r2SCAN meta-GGA run on amorphous Hf62Lu38 oxynitride with 50% N (remark: a learned potential made the glass) finished: low-frequency dielectric constant = 21.2
r2SCAN meta-GGA run on melt-quenched amorphous lanthanum zirconium hafnium oxynitride (Zr/(La+Zr+Hf) = 0.31, Hf/(La+Zr+Hf) = 0.19, N/(N+O) = 0.12) (remark: a learned potential made the glass) finished: low-frequency dielectric constant = 24.6
r2SCAN meta-GGA run on melt-quenched amorphous Hf0.95Si0.05O2 (remark: a learned potential made the glass) finished: low-frequency dielectric constant = 17.1
r2SCAN meta-GGA run on melt-quenched amorphous Al0.59Si0.41O1.705 (remark: a learned potential made the glass) finished: low-frequency dielectric constant = 6.33
r2SCAN meta-GGA run on melt-quenched amorphous Ge0.17Sb0.23Se0.4S0.2 (remark: a learned potential made the glass) finished: low-frequency dielectric constant = 18.0
r2SCAN meta-GGA run on melt-quenched amorphous La0.7Ba0.2Hf0.1O1.45 (remark: a learned potential made the glass) finished: low-frequency dielectric constant = 24.5
r2SCAN meta-GGA run on melt-quenched amorphous La0.73Ta0.17Hf0.1O1.72 (remark: a learned potential made the glass) finished: low-frequency dielectric constant = 25.8
r2SCAN meta-GGA run on melt-quenched amorphous Zn0.72W0.17Al0.11O1.395 (remark: a learned potential made the glass) finished: low-frequency dielectric constant = 14.9
r2SCAN meta-GGA run on melt-quenched amorphous Ge0.05As0.45Sb0.2Te0.3 (remark: a learned potential made the glass) finished: low-frequency dielectric constant = 27.5
r2SCAN meta-GGA run on amorphous H50C37Si7O6 at 1.902 g/cm³ (remark: a learned potential made the glass) finished: low-frequency dielectric constant = 4.23
r2SCAN meta-GGA run on melt-quenched amorphous Zn0.5Si0.3W0.2O1.7 (remark: a learned potential made the glass) finished: low-frequency dielectric constant = 8.60
r2SCAN meta-GGA run on melt-quenched amorphous lanthanum zirconium oxynitride (Zr/(La+Zr) = 0.08, N/(N+O) = 0.1) (remark: a learned potential made the glass) finished: low-frequency dielectric constant = 29.4
r2SCAN meta-GGA run on melt-quenched amorphous Si0.54Ge0.46O2 (remark: a learned potential made the glass) finished: low-frequency dielectric constant = 4.42
r2SCAN meta-GGA run on melt-quenched amorphous As0.06Sb0.08Te0.42Se0.44 (remark: a learned potential made the glass) finished: low-frequency dielectric constant = 23.6
r2SCAN meta-GGA run on melt-quenched amorphous boron silicon aluminum oxynitride (Si/(B+Si+Al) = 0.32, Al/(B+Si+Al) = 0.3, N/(N+O) = 0.25) (remark: a learned potential made the glass) finished: low-frequency dielectric constant = 5.82
r2SCAN meta-GGA run on amorphous Si58Al20Mg14B8 oxide (remark: a learned potential made the glass) finished: low-frequency dielectric constant = 5.67
r2SCAN meta-GGA run on amorphous Hf63Sc37 oxynitride with 50% N (remark: a learned potential made the glass) finished: low-frequency dielectric constant = 25.3
r2SCAN meta-GGA run on melt-quenched amorphous Hf0.46Ta0.38Lu0.16O2.11 (remark: a learned potential made the glass) finished: low-frequency dielectric constant = 17.4
r2SCAN meta-GGA run on amorphous Al67Si33 oxide (remark: a learned potential made the glass) finished: low-frequency dielectric constant = 7.02
r2SCAN meta-GGA run on melt-quenched amorphous Ge0.14Se0.58S0.28 (remark: a learned potential made the glass) finished: low-frequency dielectric constant = 6.59
r2SCAN meta-GGA run on melt-quenched amorphous La0.51Ti0.35Lu0.14O1.675 (remark: a learned potential made the glass) finished: low-frequency dielectric constant = 21.3
r2SCAN meta-GGA run on melt-quenched amorphous silicon magnesium oxynitride (Mg/(Si+Mg) = 0.41, N/(N+O) = 0.09) (remark: a learned potential made the glass) finished: low-frequency dielectric constant = 6.80
r2SCAN meta-GGA run on melt-quenched amorphous Ti0.88Zr0.12O2 (remark: a learned potential made the glass) finished: low-frequency dielectric constant = 29.1
r2SCAN meta-GGA run on melt-quenched amorphous Si0.69Al0.24Ca0.07O1.81 (remark: a learned potential made the glass) finished: low-frequency dielectric constant = 5.20